compound, system, functional, net atomic charge of aluminum in the Hirshfeld scheme [e], charge per CH3 ligand (Hirshfeld) [e], Hirshfeld charge on the bis(trimethylsilyl)amido ligand [e], unpaired spin population on aluminum from Hirshfeld analysis, Hirshfeld spin density on each methyl ligand, Hirshfeld spin population on the bis(trimethylsilyl)amido ligand
gaseous AlMe2(hmds)⁺, "doublet, cation of: (bis(trimethylsilyl)amido)dimethylaluminium", ωB97X-D3(BJ), 0.58, -0.11, 0.63, 0.03, 0.03, 0.91